Calculated properties

| Crystal | Space group | Method | Result |
|---|---|---|---|
| In4TeSe2S | Pm | r2SCAN | direction-averaged hole mass mh (harmonic mean) 0.252 m0 |
| MnCuCs2I5Cl | No. 42 | PBEsol | direction-averaged hole mass mh (harmonic mean) 0.524 m0; Γ-point frequency of the computational cell's topmost phonon branch 331.3 1/cm; largest atomic spin magnetic moment 3.713 μB |